Computed values

tetragonal TaV4Mn5 in P4/mmm, no. 123 was studied in r²SCAN+SOC, where its magnetic anisotropy constant equals 1.88 MJ/m³ and its magnetic anisotropy energy equals 0.18 meV per magnetic atom. Within r²SCAN+rVV10, triclinic C9H9ClCuN5 in P-1, no. 2 is found to have a field gradient Vzz (Cu) of 4.91 ×10²¹ V/m², a field gradient's asymmetry (Cu) of 0.68, a quadrupole coupling size (Cu) of 26.1 MHz, a highest NQR line (Cu) of 14.0 MHz, a field gradient Vzz (Cl) of 9.23 ×10²¹ V/m² and a field gradient's asymmetry (Cl) of 0.20. monoclinic Ca2MnSnCl8 in P2/m, no. 10 was studied in r²SCAN+U+rVV10, where its electrons per atom (filled shells, Mn 3d) equals 5.2, its band centre from the valence band top (filled shells, Mn 3d) equals -3.31 eV, its electrons per atom (filled shells, Sn 5s) equals 2.0, its band centre from the valence band top (filled shells, Sn 5s) equals -4.47 eV, its electrons per atom (filled shells, Sn 5p) equals 1.3 and its electrons per atom (filled shells, Cl 3p) equals 5.7. Within r²SCAN+rVV10, tetragonal Ba2Rh2GeSi in P4mm, no. 99 is found to have a shear modulus of 21.3 GPa, a Young's modulus of 53.0 GPa, a Poisson ratio of 0.24, a density of 5.77 g/cm³, a hydrostatic bulk modulus of 26.6 GPa and a universal anisotropy index of 4.5. tetragonal PbEu2SnTe4 in P4/mmm, no. 123 was studied in r²SCAN+rVV10 shifted to the HSE06 gap, where its refractive index at long wavelengths equals 3.92, its electronic permittivity equals 15.4, its refractive index at 589 nm equals 4.37, its birefringence at long wavelengths equals 0.167, its birefringence at 589 nm equals 0.788 and its onset of direct absorption at 1 per μm equals 1.09 eV. orthorhombic HfTaN3 in Pnma, no. 62 was studied in r2SCAN, where its shear modulus equals 129 GPa, its Young's modulus equals 335 GPa, its Poisson ratio equals 0.30, its density equals 12.6 g/cm³, its hydrostatic bulk modulus equals 273 GPa and its universal anisotropy index equals 0.43. Within r2SCAN, cubic Sc12Pt6Bi in Im-3, no. 204 is found to have a mean Bader charge (Sc) of 1.31 e, a mean Bader charge (Pt) of -2.23 e and a mean Bader charge (Bi) of -2.19 e. monoclinic Gd2RuO6 in C2/c, no. 15 was studied in r2SCAN, where its electron density of states mass equals 9.2 m_e, its effective density of conduction states at 300 K equals 7e+20 per cm³, its distance to the next conduction band of its spin equals 0.02 eV, its hole mass equals 37 m_e, its hole density of states mass equals 13 m_e and its effective density of valence states at 300 K equals 1.2e+21 per cm³. Within r2SCAN, tetragonal Sc4MgAu5 in P4/mmm, no. 123 is found to have a unscreened plasma energy of free electrons of 5.22 eV, a least unscreened plasma energy over polarisations of 4.81 eV, a lowest plasmon of 11.83 eV, a plasmonic quality −ε1/ε2 at 633 nm of 0.64, a sunlight absorbed by an opaque piece of 37 % and a daylight through a 10 nm film of 49 %. cubic La3GaBr3 in Pm-3m, no. 221 was studied in r²SCAN+rVV10, where its mean Bader basin volume (La) equals 25.5 Å³, its mean Bader basin volume (Ga) equals 36.8 Å³ and its mean Bader basin volume (Br) equals 37.2 Å³. Within HSE06, KPuS2 in R-3m is found to have a theoretical least direct gap of 2.32 eV. monoclinic Na2PbNpO6 in P21/c, no. 14 was studied in r2SCAN, where its electrons per atom (filled shells, Np 5f) equals 3.6, its band centre from the valence band top (filled shells, Np 5f) equals -1.60 eV, its electrons per atom (filled shells, O 2p) equals 4.7 and its band centre from the valence band top (filled shells, O 2p) equals -2.30 eV.